## Co₂Mn (space group P3̄m1)
LDA results
a: 2.398 Å
c: 5.890 Å
mass density: 9.786 g cm⁻³
mean nearest-neighbour distance: 2.381 Å
shortest nearest-neighbor distance: 2.381 Å

## GeSi₂ (100) surface (space group C2/m), H-terminated 17.5 Å slab
PBEsol results
slab thickness between the outermost non-H nuclei: 15.52 Å
minimum interatomic distance excluding H atoms: 2.345 Å

## CuIr (space group P4/mmm)
PBE results
electronic density of states near the Fermi level (within about 0.4 eV): 1.396 states/eV per atom
ΔE_mix vs. Fm3̄m Ir and Fm3̄m Cu: 279.5 meV atom⁻¹

## Hf₃S₅Se (space group R3), 2D sheet, 1-layer
PBE+D3(BJ) results
cleavage energy: 0.4 J m-2

## InTe, 2D sheet
LDA results
electron affinity χ: 3.7 eV

## CHf₂Mo₂N (100) surface (space group Cmmm), d_slab = 10.4 Å
PBEsol results
work function: 3.8 eV

## Al₃CuHf₂ (010) surface (space group Cm), d_slab = 4.3 Å
PBEsol results
mean nearest-neighbour distance: 2.673 Å
distance between the top and bottom atomic planes of the slab: 2.679 Å
shortest nearest-neighbor distance: 2.577 Å

## ordered InP₀.₅As₀.₅ (space group P4̄m2), neutral vacant P site, supercell size: 32 atoms, reference: pure elements
LDA results
formation energy: 2.6 eV

## FeLa₂RuSi₂ (space group P4̄m2), neutral vacant La site, calculated in a cell of 24 atoms
PBE results
electronic density of states near the Fermi level (within about 0.4 eV): 0.802 states/eV per atom

## NaSnSb (space group P63mc), (10-10) surface, 3.7 Å film
HSE06 results
electron affinity χ: 3.9 eV

## S₅Ta₂ (space group C2/m)
PBE+D3(BJ) results
electronic density of states near the Fermi level (within about 0.4 eV): 0.253 states/eV per atom

## Ag₂Mg (001) surface (space group Cmcm), d_slab = 7.1 Å
PET-OMAD-S (machine-learned potential) results
specific surface energy: 0.9 J m-2

## Mo₂N₅Nb₂Ti (space group P3m1), vanadium incorporated on the Mo sublattice (site 1 of 2), 25% V-doped
PW91 results
electronic density of states near the Fermi level (within about 0.4 eV): 0.342 states/eV per atom

## willemite-II N₄Si₃, C incorporated on the N sublattice, 1-in-16 replacement
HSE06@PBE results
computed max. energy gap near EF: 2.377 eV
computed E_gap (HOMO-LUMO): 2.265 eV
total magnetization of the cell: 1 μ_B
maximum local spin moment: 0.222 μ_B
experimental value: undoped N4Si3 (amorphous): band gap = 5.0 eV (approximate value)

## ordered In₀.₆Al₀.₄As (space group R3m), Mg incorporated on the In sublattice (site 2 of 3), 1-in-12 replacement
r²SCAN results
computed max. energy gap near EF: 0.802 eV
computed E_gap (HOMO-LUMO): 0.000 eV

## Hf₂S₆Zr, 2D sheet
PBEsol results
a: 3.613 Å
cell length b: 18.78 Å
z_max − z_min of the atomic positions: 2.896 Å